Simulation summary

We ran r2SCAN50+SOC on Ba4SSe3 (R-3m, rhombohedral) and found that its calculated Eg^dir is 5.252 eV. We ran LAK on SrRh2Ge2 (I4/mmm, tetragonal) and found that its mean atomic volume is 19.9 Å³ per atom.